Computed values

With transition-state theory on RPBE//r2SCAN+rVV10, we obtain for the reaction H* + H* → H2(g) (recombinative desorption) at two top atoms that face each other across a trough (Ge-H and Sn-H) on hydrogen-passivated germanium (110) surface (1.36 nm² cell) (remark: r2SCAN+rVV10 missed its lab check on barriers) a log k (base 10, s⁻¹), 300 °C of 5.7, a log k (base 10, s⁻¹), 400 °C of 7.1 and a log k (base 10, s⁻¹), 500 °C of 8.0. Calculations on the reaction Al(CH3)2* → AlCH3* + CH3* (decomposition of an adsorbed fragment; the group's CH3 moves to a surface Ge atom that is three or more bonds from its site, and its Al atom bonds to a surface Ge atom that is two bonds from its site) at the two atoms of one dimer (Ge-Al(CH3)2 and Ge-CH3) on otherwise bare Ge(001)-(2×1) (2.56 nm² cell) with transition-state theory on r2SCAN+rVV10 (remark: this method missed its lab check on barriers; a state with two lone dangling bonds may have a lower, spin-polarized form) yield a log k (base 10, s⁻¹), 300 °C of 7.2, a log k (base 10, s⁻¹), 400 °C of 7.9 and a log k (base 10, s⁻¹), 500 °C of 8.4.